Q: What does r2SCAN+rVV10 give for C6H4LiNO3 (C2/c)?
A: The 44 component of the elastic stiffness tensor in Voigt notation is -0.1 GPa, the 55 component of the elastic stiffness tensor in Voigt notation is 13.1 GPa, the 66 component of the elastic stiffness tensor in Voigt notation is 5.7 GPa, the 15 component of the elastic stiffness tensor in Voigt notation is -11.5 GPa, the 25 component of the elastic stiffness tensor in Voigt notation is -0.8 GPa and the 35 component of the elastic stiffness tensor in Voigt notation is -9.1 GPa.

Q: What does r2SCAN give for FeSc2La (P4/mmm)?
A: The bulk resistivity times mean free path along the axis where the product is largest is 26.5 ×10⁻¹⁶ Ω m² and the transport spin polarisation is 21 %.

Q: What does r2SCAN give for Cu3Mg (P63/mmc)?
A: The density of states at the Fermi level is 0.25 per eV per atom.

Task: estimate the r2SCAN result for CuPt2Mg (P4/mmm).
Answer: bulk resistivity times mean free path along the axis where the product is largest 10.3 ×10⁻¹⁶ Ω m²

Task: estimate the r2SCAN result for AlTlF4 (I4/mcm).
Answer: energy spacing of the two uppermost valence bands 0.00 eV

Q: What does r2SCAN give for Y4Rh9Si5 (R-3m)?
A: The 11 component of the elastic stiffness tensor in Voigt notation is 298 GPa, the 12 component of the elastic stiffness tensor in Voigt notation is 88.5 GPa, the 13 component of the elastic stiffness tensor in Voigt notation is 122 GPa, the 33 component of the elastic stiffness tensor in Voigt notation is 324 GPa, the 44 component of the elastic stiffness tensor in Voigt notation is 70.1 GPa and the 14 component of the elastic stiffness tensor in Voigt notation is 6.4 GPa.

Task: estimate the r2SCAN result for RhCa2NaO4 (Cmmm).
Answer: effective mass of holes in the b direction 1.7 m0, hole effective mass along the c axis 1.8 m0 and m_h* along a 3.5 m0

Task: estimate the r2SCAN result for Sr2PdAl3 (P63/mmc).
Answer: energy width ΔE of the hyperbolic window 0.00 eV and mean imaginary part of the interband dielectric function from 800 to 2500 nm 30